Calculated properties

DFT-HSE06 gives monoclinic Ag3Al5S9 [Cc, monoclinic] a calculated band gap of 2.93 eV. DFT-r2SCAN gives hexagonal ReTc3 [P6_3/mmc, hexagonal] a magnetic moment of 0.00 μB/atom. r2SCAN+rVV10 gives a neutral indium vacancy defect (Vac_In) in orthorhombic SrIn2Se4 [Pnma, orthorhombic] (in the indium-rich limit) a formation energy of 3.60 eV. r2SCAN+D4 predicts that monoclinic BiScO2(OH)2 [Cm, monoclinic] has a volume of 12.2 Å³/atom. DFT-r2SCAN predicts that a (010) slab of orthorhombic Hf2Sb [Pnnm, orthorhombic] has a surface energy of 1.61 J/m2. DFT-r2SCAN gives rhombohedral Sc5Hf4N6 [R-3m, rhombohedral] a volume of 13.6 Å³/atom. DFT-r2SCAN predicts that tetragonal MgScAlSe4 [P4_122, tetragonal] has a density of 4.20 g/cm³, an energy above competing phases of 42 meV/atom and a cohesive energy of 4.24 eV/atom. DFT-r2SCAN predicts that InMo6Se2S6 [R-3] has a bulk modulus of 62 GPa. DFT-r2SCAN predicts that tetragonal Sm2MgGe2 [P4/mbm, tetragonal] (remark: 4f moments left out) has a magnetic moment of 0.00 μB/atom. DFT-r2SCAN predicts that orthorhombic Tb2MnSe4 [Pnma, orthorhombic] (remark: 4f moments left out) has a largest atomic moment of 4.24 μB, a magnetisation of 0.00 T and a lead of parallel spins over the best other order of -8 meV per magnetic atom. DFT-r2SCAN gives CuMg14AlO16 [Pmmm] a shear modulus of 122 GPa and a Young's modulus of 296 GPa. DFT-r2SCAN gives trigonal Co2Ga3 [P-3m1, trigonal] a shear modulus of 76 GPa and a Young's modulus of 193 GPa. DFT-HSE06 predicts that orthorhombic PbHfO4 [Cmmm, orthorhombic] has a calculated least direct gap of 2.54 eV and a calculated band gap with spin-orbit coupling of 2.58 eV. DFT-r2SCAN gives triclinic Al23GeB8N32 [P1, triclinic] a volume of 9.7 Å³/atom. DFT-r2SCAN predicts that a neutral gallium vacancy defect (Vac_Ga) in monoclinic Li7MgGa3Al4O15 [C2/m, monoclinic] has a change of the net moment by a vacancy of 2.99 μB. r2SCAN+rVV10 gives trigonal AlSi2C2N [P3m1, trigonal] a shear modulus of 171 GPa and a Young's modulus of 409 GPa. DFT-r2SCAN predicts that AgMg8Cd7Te16 [P1] has a magnetic moment of 0.00 μB/atom. an optimally tuned hybrid (PBE-based) gives ilmenite-type cadmium metastannate a tuned share of exact exchange at short range of 23.4 % and a spread of the Wannier function that it's tuned on of 0.99 Å². r2SCANh gives Sr12PbBi5PtSc5O36 [P1] a formation energy of -2.52 eV/atom. DFT-HSE06 gives ScInSe2 [R3m] a calculated band gap of 0.39 eV. r2SCAN+rVV10 predicts that a (0001) slab of rhombohedral ReN2H [R3m, rhombohedral] (remark: perhaps lowered by a distortion) has a surface energy of 1.21 J/m2. r2SCAN+U, scaled to measurement gives post-titanite CaGe2O5 an energy of Mn²⁺'s emission from r2SCAN+U of 2.32 eV. DD-r2SCANH with spin-orbit coupling gives monoclinic AsSe2 [C2, monoclinic] a calculated band gap of 1.74 eV. DFT-r2SCAN gives orthorhombic tantalum oxyphosphate (TaO(PO4)) [P2_12_12_1, orthorhombic] a formation energy of -2.82 eV/atom. r2SCAN+rVV10 predicts that monoclinic Ba3IrO6 [P2_1/c, monoclinic] has a volume of 16.6 Å³/atom. DFT-r2SCAN gives tetragonal Fe4BSb2 [I4/mcm, tetragonal] a volume of 14.4 Å³/atom. DFT-r2SCAN gives WGe [P4/nmm] a volume of 15.2 Å³/atom. DFT-PBEsol predicts that a (023) slab of orthorhombic La2AcS4 [Cmcm, orthorhombic] has a surface energy of 0.62 J/m2. DFT-r2SCAN gives a (101) slab of monoclinic HfTi2N3 [C2/c, monoclinic] a surface energy of 1.52 J/m2. DFT-r2SCAN predicts that a (011) slab of monoclinic Na2As7Te12 [C2/m, monoclinic] (remark: perhaps lowered by a distortion) has a surface energy of 0.13 J/m2. DFT-r2SCAN predicts that a (110) slab of monoclinic AcVO4 [P2_1/c, monoclinic] has an ionization potential of 7.14 eV. DFT-HSE06 gives triclinic Ba11BiCu6W6O36 [P1, triclinic] a volume of 13.6 Å³/atom.